DFT results

1. HfGeZrTiO8 (Pm): optB88-vdW hole mass (harmonic mean over directions) 1.877 m_e